Computed values

Nb2VPt in P42/mmc, spins alternating (001) planes by PBEsol -> volume per atom 16 Å^3/atom